Calculated properties

compound; system; method; remark; result
a-InGaZnO (In:Ga:Zn = 2:1:2); O atom (bonded to 2 In, 1 Ga and 1 Zn at 1.91 to 2.32 Å), defect-free, quenched sample 2; LAK on r2SCAN geometries; "such values missed their lab check; a learned potential made the glass; the sign means little, as η is near 1"; ¹⁷O quadrupolar coupling constant C_Q 2.54 MHz
a-Ga2O3; O atom (bonded to 3 Ga at 1.90 to 2.05 Å), defect-free, quenched sample 3; LAK on r2SCAN geometries; "such values missed their lab check; a learned potential made the glass"; ¹⁷O quadrupolar coupling constant C_Q 3.36 MHz
a-InGaZnO (In:Ga:Zn = 3:1:1); "O atom (bonded to 3 In and 1 Zn; to 4 In without the defect; 3.69 Å from the defect) at interstitial H (charge -1; as a hydroxyl; nearest metals In at 2.7 Å, In at 2.8 Å, In at 2.9 Å, Ga at 2.9 Å and Zn at 3.1 Å)"; r2SCAN meta-GGA; "such values missed their lab check; a learned potential made the glass; it may ionize in a larger cell; metals trap two of the electrons, and in HSE06 such forms are almost never as stable as charge +1; includes a lasting rearrangement of the glass"; "¹⁷O quadrupolar coupling constant C_Q -2.08 MHz; ηQ 0.86"
amorphous InGaZnO4 (cooled at 3 K/ps); O atom (bonded to 2 In, 1 Ga and 1 Zn at 1.89 to 2.24 Å), defect-free, quenched sample 8; r2SCAN with semicore states; "such values missed their lab check; a learned potential made the glass"; ¹⁷O quadrupolar coupling constant C_Q -1.96 MHz
amorphous ternary oxide containing gallium and zinc in a mole ratio of 1 to 1; "O atom (bonded to 2 Ga and 1 Zn; 3.05 Å from the defect) at an O vacancy (charge +2; the missing O was bonded to 1 Ga and 3 Zn; nearest metals Ga at 2.1 Å, Zn at 2.2 Å, Zn at 2.2 Å, Zn at 2.2 Å and Ga at 3.0 Å)"; r2SCAN meta-GGA; "such values missed their lab check; a learned potential made the glass; includes a lasting rearrangement of the glass"; "¹⁷O quadrupolar coupling constant C_Q 5.55 MHz; ηQ 0.32"
amorphous ternary oxide containing indium and gallium in a mole ratio of 1 to 1; "O atom (bonded to 2 In and 2 Ga; 3.34 Å from the defect) at an O vacancy (charge +2; the missing O was bonded to 1 In and 2 Ga; nearest metals Ga at 2.3 Å, Ga at 2.3 Å, Ga at 2.6 Å, Ga at 2.8 Å and In at 3.1 Å)"; r2SCAN meta-GGA; "such values missed their lab check; a learned potential made the glass"; "¹⁷O quadrupolar coupling constant C_Q -2.97 MHz; ηQ 0.81"
amorphous In-Ga-Zn oxide (In:Ga:Zn = 4:2:3); O atom (bonded to 3 In and 1 Zn at 1.94 to 2.27 Å), defect-free, quenched sample 5; LAK on r2SCAN geometries; "such values missed their lab check; a learned potential made the glass"; ¹⁷O quadrupolar coupling constant C_Q -1.73 MHz
amorphous ternary oxide containing indium and zinc in a mole ratio of 2 to 1; "O atom (bonded to 4 In; 3.64 Å from the defect) at an O vacancy holding one H (charge +1; as H on metal; the missing O was bonded to 3 In; nearest metals In at 2.0 Å, In at 2.1 Å, In at 2.8 Å, In at 3.3 Å and In at 3.7 Å)"; r2SCAN meta-GGA; "such values missed their lab check; a learned potential made the glass"; "¹⁷O quadrupolar coupling constant C_Q -2.95 MHz; ηQ 0.81"